Within r2SCAN, monoclinic Ni2Co3Si10 (C2/m) is found to have a lattice constant a of 12.49 Å, a lattice constant b of 3.765 Å, a lattice constant c of 9.229 Å, a density of 5.052 g/cm³, a mean distance to the nearest neighbour of 2.288 Å and a β of the conventional cell of 119.5 °. PbAs2Sb2O9 (I4/mmm) was studied in PBE, where its volume equals 15.4 Å³ per atom. monoclinic Co5Ru3Si8 (Cm) was studied in MACE-MPA-0 (machine-learned potential), where its bulk modulus equals 181 GPa. A freestanding sheet of ZrVSe4 was studied in PBE, where its lattice constant a equals 3.595 Å, its lattice constant b equals 6.237 Å, its mean distance to the nearest neighbour equals 2.575 Å, its height between the outermost atoms equals 3.246 Å, its shortest distance from V to its first shell of neighbours equals 2.547 Å and its longest distance from V to its first shell of neighbours equals 2.568 Å.